[r2SCAN+rVV10] film of BeS(110) (F-43m) on BaO2(001) (I4/mmm): work of separation = 0.447 J/m², shortest distance across = 1.59 Å, interface dipole = 1.18 eV
[r2SCAN+rVV10] film of RuSi(100) (P2_13) on Ca4As2O(001) (I4/mmm): work of separation = 2.32 J/m², shortest distance across = 2.48 Å, interface dipole = 1.41 eV
[HSE06 with spin–orbit coupling] Al0.5625Ga0.4375N–In0.125Al0.875N heterointerface, pseudomorphic on AlN(0001): electron barrier from the first layer into the second = -0.110 eV, calculated first layer's gap = 4.54 eV, calculated second layer's gap = 4.46 eV
[r2SCAN+rVV10 with HSE06 band edges] SnSe(010) (Cmcm)/Na2Te(110) (Fm-3m) heterojunction, lattice match 3: valence offset (film less substrate) = 1.03 eV, conduction offset (film less substrate) = -1.20 eV
[r2SCAN+rVV10] film of ZrRu(100) (Pm-3m) on Cu3PSe4(110) (Pmn2_1) (remark: this method failed a lab check: work of separation): work of separation = 3.13 J/m²
[r2SCAN+rVV10 with HSE06 band edges] R-3m B6O(0001) on P3221 SiO2(10-10), fit 2: valence offset (film less substrate) = 2.48 eV, conduction offset (film less substrate) = -2.58 eV
[r2SCAN+rVV10 with HSE06 band edges] Pt(111) on HfO2(210) (polar orthorhombic hafnia structure): electron barrier = 3.47 eV; vs experimental value: Pt on HfO2: Schottky barrier for electrons = 3.3 eV (film, from band gap minus valence band offset, XPS)
[DFT (r2SCAN)] monoclinic MgGa2GeO6(110) surface [P2_1/c, #14]: ionization energy = 7.44 eV